DFT results

We ran DFT (r2SCAN) on YK₂RbF₆ [P2₁/c] and found that its electron density-of-states effective mass is 0.58 m_0, its conduction-band effective DOS at 300 K is 1.1e+19 per cm³, its energy separation to the next conduction band is 1.58 eV, its effective mass of holes is 21 m_0, its hole DOS effective mass is 21 m_0 and its NV (300 K) is 2.4e+21 per cm³.

We ran DFT (r2SCAN) on Be₂FrF₅ [C2] and found that its electron density-of-states effective mass is 0.50 m_0, its conduction-band effective DOS at 300 K is 8.9e+18 per cm³, its energy separation to the next conduction band is 2.12 eV, its effective mass of holes is 7.6 m_0, its hole DOS effective mass is 14 m_0 and its NV (300 K) is 1.3e+21 per cm³.